{"compound": "trigonal CeAg3As2", "space_group": "P-3m1", "method": "r2SCAN+SOC", "DOS near E_F (about ±0.2 eV) [states/eV per atom]": 1.011, "largest local magnetic moment (spin contribution) [μ_B]": 0.905, "magnitude of the largest atomic orbital magnetic moment [μ_B]": 0.364}
{"compound": "tetragonal Cr2Co3Cu", "space_group": "P4/mmm", "method": "DFT (PBEsol)", "remark": "doubtful", "largest local magnetic moment (spin contribution) [μ_B]": 0.329}